Calculated properties

We ran r2SCAN meta-GGA on a Ga atom (bonded to 4 O; 3.38 Å from the defect) at an O vacancy (charge 0; the missing O was bonded to 1 In, 1 Ga and 2 Zn; nearest metals In at 1.6 Å, Zn at 1.8 Å, Ga at 2.3 Å, Zn at 2.8 Å and Ga at 3.4 Å) in amorphous InGaZnO4 (cooled at 270 K/ps) (remark: such values missed their lab check; a learned potential made the glass) and found that its quadrupole coupling C_Q of ⁷¹Ga is 18.4 MHz and its field-gradient asymmetry η is 0.29. When the germanium-vacancy pair (Ge_Al–Va_O) in corundum (Al2O3) (in its lowest form at each charge) is calculated with HSE06 hybrid DFT (remark: not checked against measurements), the relaxation volume (charge 0) is 5.4 Å³. We ran r2SCAN+rVV10//rev-vdW-DF2 on the reaction SiHOH* → SiOH* + H* on W(110) (remark: not checked against measurements) and found that its reaction energy (each species adsorbed separately) is -0.48 eV. When one added water molecule (whole or as two hydroxyls) in amorphous Ga-Zn oxide (Ga:Zn = 1:5) (at a site beside a void where it rests at charge 0 as two hydroxyls, with O bonded to Zn at 1.95 Å, Zn at 1.96 Å, and O bonded to Zn at 2.02 Å, Ga at 2.05 Å, Zn at 2.06 Å, Fermi level at the conduction band minimum, against water vapour) is calculated with r2SCAN meta-GGA (remark: a learned potential made the glass; not checked against measurements, and a related check on crystals missed; without dispersion; one site in one model), the formation energy (charge 0) is -1.57 eV. We ran r2SCAN+rVV10//rev-vdW-DF2 on the reaction ScCpCl* → Sc(Cp)* + Cl* on Sc/Si-terminated ScSi(010) (axes c < a < b) (remark: this method puts whole depositions too far uphill; the program warned about an electronic state) and found that its reaction energy (each species adsorbed separately) is 0.78 eV. When gaseous Mo(cod)(CO)3 (name: tricarbonyl(1,5-cyclooctadiene)molybdenum) is calculated with binary-encounter-Bethe (BEB) theory on Hartree-Fock orbitals with an ωB97M-V threshold (remark: not checked against measurements; Hartree-Fock's electronic state may differ from DFT's), the total electron-impact ionization cross section at 50 eV is 29.4 Å², the total electron-impact ionization cross section at 70 eV is 31.7 Å², the total electron-impact ionization cross section at 100 eV is 31.4 Å², the total electron-impact ionization cross section at 200 eV is 25.5 Å², the total electron-impact ionization cross section at 500 eV is 15.3 Å² and the total electron-impact ionization cross section at 1000 eV is 9.34 Å². We ran PBEsol ΔSCF on r2SCAN geometries on P on Al's site in wurtzite AlN (P63mc) (charge 0, atom: P with 3 N at 1.78 Å, part of the defect) (remark: such values missed their lab check, which had only other elements) and found that its core-level P 2p binding-energy shift (relative to P on Al's site at charge +2) is -3.08 eV. When the copper-vacancy pair (Cu_Zn–Va_O) in wurtzite OZn (in its lowest form at each charge) is calculated with HSEsol (remark: not checked against measurements), the transition level above valence band (+1/-1) is 1.88 eV, the pressure coefficient of the transition level's height above the valence band (+1/-1) is -68 meV/GPa and the pressure coefficient of the transition level's depth below the conduction band (+1/-1) is 83 meV/GPa. We ran r2SCAN ΔSCF on r2SCAN+rVV10 geometries on a Si atom (in C2H6FSi; bonded to F and 2 C, and to Ru of the surface) of reacted SiMe3F (split into C2H6FSi (on Ru) and CH3 (on Ru)) on clean (110) surface of RuAl (coverage 1.00 per nm²) (remark: not checked against measurements; other products may be lower) and found that its core-level Si 2p3/2 binding-energy shift (relative to Si bonded to F and 3 C in gaseous SiMe3F, after adding the adsorbate-free surface's work function) is -2.06 eV, its initial-state part of the Si 2p3/2 shift (relative to Si bonded to F and 3 C in gaseous SiMe3F, after adding the adsorbate-free surface's work function) is 0.76 eV and its final-state (screening) part of the Si 2p3/2 shift (relative to Si bonded to F and 3 C in gaseous SiMe3F, after adding the adsorbate-free surface's work function) is -2.82 eV. We ran r2SCAN ΔSCF on an O atom (bonded to 2 Si at 1.62 to 1.71 Å with an angle of 96°; 2.5 Å from the defect's centre; 3.8 Å into the amorphous SiO2 from the electrode's outer plane) at interstitial H (2.0 Å into the amorphous SiO2 from the electrode's outer plane) in a stack of amorphous SiO2 layer between (001)-oriented TiN electrodes with an additional 1.7 oxygen atoms per square nanometre (remark: atoms' shifts narrowly missed their lab check; one small model of the interface; the oxide's binding energies are probably too high) and found that its core-level O 1s binding energy (from the Fermi level, calibrated to one measured line) is 531.47 eV. When Mo_W–H_ad defect pair in a free-standing trigonal-prismatic (2H) WS2 monolayer is calculated with HSE06 hybrid DFT (remark: such sites, shapes and spins missed their lab check), the net spin moment (charge +1) is 0.0 μB, the distance from the Mo atom to its nearest neighbour, S (charge +1) is 2.36 Å, the Bader charge of the Mo atom (charge +1) is 1.25 e, the distance from the H atom to its nearest neighbour, S (charge +1) is 1.35 Å, the height of the H atom above the sheet's outer atomic plane (charge +1) is 1.25 Å and the Bader charge of the H atom (charge +1) is 0.11 e. We ran transition-state theory on HSE06-D3(BJ)//r2SCAN+rVV10 on the reaction O-H* + Ru(tmm)(CO)3 → O-Ru(CO)3(tmm·H)* (Ru(tmm)(CO)3 = tricarbonyl(trimethylenemethane)ruthenium) at a full inhibitor layer of butylphosphonic acid (bound by BuPO3H2 + OH* → PC4H10O3* + H2O; 3.4 per nm²) on a-SiO2 (4.1 OH/nm²) (1.45 nm² cell, gas at 10 Pa) (remark: not checked against measurements; a structure isn't fully relaxed; from a constrained structure, not a true saddle; one patch of a glass that a learned potential made; the slab has a lower form; with estimated vibrations) and found that its log10 of the rate constant of the reaction from the adsorbed state in s⁻¹ (250 °C) is -24.9. We ran HSE06 hybrid DFT on chlorine replacing carbon in 4H-CSi (P63mc, no. 186) (on the hexagonal site of C, net spin 1 μB at charge +2 and 0 μB at charge +1) (remark: the spin is unsure; other motions may carry the capture; such barriers missed their lab check, and real ones can be far lower) and found that its Marcus capture barrier (electron capture at charge +2) is 0.21 eV. When the gas-phase reaction Rh(MeCp)(chd) + H2 → RhH(chd) + MeCpH (chd: 1,3-cyclohexadiene) is calculated with ωB97M(2)//PBE0-D3(BJ) (remark: not checked against measurements; the saddle lies below the separated products; oxidative addition wasn't searched), the activation enthalpy at 298 K (one step, from separated reactants) is 190.2 kJ/mol. We ran PBE0-D3(BJ) on the gas-phase reaction Hf(NEtMe)4 + NH3 → Hf(NH2)(NEtMe)3 + HNEtMe and found that its magnitude of the transition state's imaginary frequency is 1235 cm-1, its N-H distance in the transition state (breaking bond) is 1.274 Å, its Hf-N distance in the transition state (breaking bond) is 2.286 Å, its N-H distance in the transition state (forming bond) is 1.316 Å and its Hf-N distance in the transition state (forming bond) is 2.309 Å. When the surface reaction MoO2Br2_ads → MoO2Br_ads + Br_ads on Mo(110) with 23.2 × 10¹⁴ cm⁻² of preadsorbed B (1.12 nm² cell) is calculated with rev-vdW-DF2 (remark: this method missed its lab check on clean surfaces' barriers), the activation barrier from the adsorbed reactant is 0.23 eV and the energy of the transition state relative to the gas-phase reactant is -0.29 eV.